DFT results

According to r²SCAN, O_i close to the Si(111)–SiO2 boundary (2.9 Å deep in a-SiO2 from interface 1, 1 O + 1 Si bonded in charge state 0, 2 Si bonded in charge state -2) (remark: one site in one model; shallow levels aren't counted; includes a wider rearrangement of the stack) has a stable charge q for E_V ≤ E_F ≤ E_C of Si of -2 e.